DFT results

Within DFT (PBEsol), Ni3 Ti2 [Cmcm, No. 63] (under uniaxial strain of +3% in the [100] direction, other dimensions fixed) is found to have a density of states within about 0.2 eV of the Fermi level of 0.783 states/eV per atom, an energy relative to the unstrained cell of 9.320 meV/atom and a uniaxial stress, positive in tension of 7.975 GPa.